First-principles data

## a-SiO₂ with Si-CH₃ species at an areal density of 4.1 nm⁻², etch step (*O)2Si(CH3)2 + HF(g) + HF(g) → (*O)SiF(CH3)2 + *OH + HF(g) (HF breaking the Si-O back bond, with a second HF as the proton's relay), attack on the 1.65 Å bond of the Si with pre-reaction bonds to O (1.64, 1.65 Å) and C (1.84, 1.85 Å), in a cell of 1.45 nm²
r²SCAN+rVV10 results
remark: not checked against measurements; one patch of a glass that a learned potential made; one site of one small amorphous model
pre-reaction coadsorption energy of the two molecules (negative values indicate binding): -0.96 eV
ΔEr for the most favorable site identified (isolated reactants → isolated products): -1.26 eV

## [In(C₂H₅O₇P₂)(OH)(H₂O)₃]⁻(aq), octahedral, singlet, ligand bound by 2 phosphoryl O, protonated at alcohol O and phosphoryl O; ligand, in any protonation state: 1-hydroxyethane-1,1-diphosphonate
B3LYP-D4/C-PCM with no outer waters results
shortest bond length from In to the ligand's phosphoryl O: 2.137 Å
longest bond length from In to the ligand's phosphoryl O: 2.201 Å
bond length R(In–OH): 2.060 Å
shortest In–Ow bond distance: 2.255 Å
longest In–water bond distance: 2.290 Å

## gas-phase reaction Ta(NtBu)(OEt)3 → Ta(NtBu)(OEt)2 + OEt
ωB97M(2)//PBE0-D3(BJ) results
remark: not checked against measurements
BDE_298: 475.5 kJ/mol

## non-resonant production of the fragment ion pair W⁺ + NH₂⁻ by electron impact on gaseous W(NH₂)
PBE0-D3(BJ)//ωB97X-D3(BJ) results
remark: not checked against measurements; a ground state's spin is unsure
0 K thermochemical limit for the reaction: 10.73 eV

## 4H-SiC, complex of arsenic replacing silicon and interstitial oxygen, polytype 4H, quasicubic (k) site of the Si sublattice, defect charge 0, total spin 1/2, local symmetry ≈ C1
DD-PBE0 on HSE06 geometries results
remark: this charge is never the stable one; probably depends on the cell's size
total spin-up minus spin-down population of the As atoms: 0.01 electrons
total spin-up minus spin-down population of the C atoms: 0.30 electrons
total spin-up minus spin-down population of the O atoms: 0.01 electrons
total spin-up minus spin-down population of the Si atoms: 0.68 electrons

## the gas-phase reaction [Hf(vinyl)4]2 → 2 Hf(vinyl)4
a collision-limit estimate on ωB97M-V//PBE0-D3(BJ) results
remark: not checked against measurements; at the collision or kT/h limit
upper-bound log10 k(p→∞) at 200 °C, with k in s⁻¹: 13.0

## Zr single atom on pristine 1T-phase HfS₂ monolayer, free-standing
HSE06+rVV10 on r²SCAN+rVV10 geometries results
remark: not checked against measurements
through-sheet diffusion barrier from where the atom lands: 3.03 eV
out-of-plane migration barrier through the layer, starting at the deepest site: 3.12 eV

## substitutional Sb atom in the top layer of Al(111)
r²SCAN+rVV10 on rescaled rev-vdW-DF2 geometries results
remark: the same calculation in rev-vdW-DF2 missed its lab check on pure metals
ΔE_sub (Sb from SbH₃(g) − 3/2 H₂(g), Al to Al(s)): -1.28 eV
E_segr from a like site at 4.7 Å depth to this site (negative if exothermic): -1.18 eV